Calculations on the recoil ejection of GeF3 from the surface of initially bare Ge(100), with buckled dimers (p(2×2)), then modified (added F: 15.6 per nm²) (kick along the outward normal to the group GeF3 as a whole, which has 1 Ge-Ge bond to the surface and whose Ge lies 1.12 Å below the highest atom, 1.28 nm² cell at 0 K, one trajectory after a recoil of 3.807 eV) with r2SCAN molecular dynamics yield a kinetic energy of the GeF3 along the normal (at 24.39 fs) of 3.01 eV, a kinetic energy of the GeF3 along the normal (at 50.54 fs) of 2.00 eV, a kinetic energy of the GeF3 along the normal (at 79.96 fs) of 1.23 eV, a kinetic energy of the GeF3 along the normal (at 125.73 fs) of 0.58 eV and a kinetic energy of the GeF3 along the normal (at 184.57 fs) of 0.40 eV.